Simulation summary

Q: What does r2SCAN+rVV10 give for amorphous Hf67Al33 oxide (remark: a learned potential made the glass)?
A: The vibrational specific heat (harmonic, T = 500 K) is 0.393 kJ/(kg K) and the vibrational specific heat (harmonic, T = 600 K) is 0.408 kJ/(kg K).

Task: estimate the r2SCAN+rVV10 result for amorphous Sn$_{0.62}$Al$_{0.38}$O$_x$ (remark: a learned potential made the glass).
Answer: vibrational specific heat (harmonic, T = 100 K) 0.161 kJ/(kg K), vibrational specific heat (harmonic, T = 150 K) 0.256 kJ/(kg K), vibrational specific heat (harmonic, T = 200 K) 0.335 kJ/(kg K), vibrational specific heat (harmonic, T = 250 K) 0.397 kJ/(kg K), vibrational specific heat (harmonic, T = 300 K) 0.444 kJ/(kg K) and vibrational specific heat (harmonic, T = 400 K) 0.505 kJ/(kg K)

Task: estimate the r2SCAN+rVV10 result for amorphous Al60Zn27P13 oxide (remark: a learned potential made the glass).
Answer: vibrational specific heat (harmonic, T = 100 K) 0.244 kJ/(kg K), vibrational specific heat (harmonic, T = 150 K) 0.382 kJ/(kg K), vibrational specific heat (harmonic, T = 200 K) 0.499 kJ/(kg K), vibrational specific heat (harmonic, T = 250 K) 0.593 kJ/(kg K), vibrational specific heat (harmonic, T = 300 K) 0.669 kJ/(kg K) and vibrational specific heat (harmonic, T = 400 K) 0.775 kJ/(kg K)

Task: estimate the r2SCAN+rVV10 result for amorphous Si-Mg-Zr-Y-O-N (cation ratio Si:Mg:Zr:Y = 59:28:8:5, N/(N+O) = 0.15) (remark: a learned potential made the glass).
Answer: vibrational specific heat (harmonic, T = 500 K) 0.877 kJ/(kg K) and vibrational specific heat (harmonic, T = 600 K) 0.926 kJ/(kg K)

Task: estimate the r2SCAN+rVV10 result for amorphous SiNH (atomic ratio Si:N:H = 48:47:5, 2.860 g/cc) (remark: a learned potential made the glass).
Answer: vibrational specific heat (harmonic, T = 100 K) 0.176 kJ/(kg K), vibrational specific heat (harmonic, T = 150 K) 0.335 kJ/(kg K), vibrational specific heat (harmonic, T = 200 K) 0.481 kJ/(kg K), vibrational specific heat (harmonic, T = 250 K) 0.607 kJ/(kg K), vibrational specific heat (harmonic, T = 300 K) 0.712 kJ/(kg K) and vibrational specific heat (harmonic, T = 400 K) 0.866 kJ/(kg K)

Q: What does r2SCAN give for amorphous Co–Ga–Zr (68 at.% Co, 20 at.% Ga and 12 at.% Zr) (remark: a learned potential made the glass)?
A: The vibrational specific heat (harmonic, T = 100 K) is 0.231 kJ/(kg K), the vibrational specific heat (harmonic, T = 150 K) is 0.298 kJ/(kg K), the vibrational specific heat (harmonic, T = 200 K) is 0.331 kJ/(kg K), the vibrational specific heat (harmonic, T = 250 K) is 0.349 kJ/(kg K), the vibrational specific heat (harmonic, T = 300 K) is 0.359 kJ/(kg K) and the vibrational specific heat (harmonic, T = 400 K) is 0.369 kJ/(kg K).

Q: What does r2SCAN+rVV10 give for amorphous Si–O–H (78 at.% Si, 10 at.% O and 12 at.% H, 2.380 g/cc) (remark: a learned potential made the glass)?
A: The vibrational specific heat (harmonic, T = 100 K) is 0.300 kJ/(kg K), the vibrational specific heat (harmonic, T = 150 K) is 0.465 kJ/(kg K), the vibrational specific heat (harmonic, T = 200 K) is 0.596 kJ/(kg K), the vibrational specific heat (harmonic, T = 250 K) is 0.692 kJ/(kg K), the vibrational specific heat (harmonic, T = 300 K) is 0.762 kJ/(kg K) and the vibrational specific heat (harmonic, T = 400 K) is 0.851 kJ/(kg K).

Q: What does r2SCAN give for amorphous Fe–Ta–Nb–P (63 at.% Fe, 14 at.% Ta, 8 at.% Nb and 15 at.% P) (remark: a learned potential made the glass)?
A: The vibrational specific heat (harmonic, T = 500 K) is 0.330 kJ/(kg K) and the vibrational specific heat (harmonic, T = 600 K) is 0.333 kJ/(kg K).